Simulation summary

polar orthorhombic (Pca21) Hf0.5Zr0.5O2 with Sc on 12.5% of the cation sites and compensating vacancies on 3.12% of the O sites, (111) film at 0% biaxial strain, one quasi-random Hf14Zr14Sc4O62 cell, lowest unconstrained path found for polarization reversal in 32 formula units by DFT (r2SCAN) (remark: not checked against measurements) -> barrier height for polarization switching 23.6 meV per formula unit
polar orthorhombic (Pca21) Hf0.5Zr0.5O2 with Ba on 3.12% of the cation sites and compensating vacancies on 1.56% of the O sites, (001) film at -3% biaxial strain, one quasi-random Zr16Hf15BaO63 cell, uniform polarization reversal with the polar and spacer layers swapping roles by HSE06 on r2SCAN+rVV10 geometries (remark: not checked against measurements) -> barrier height for polarization switching 77.1 meV per formula unit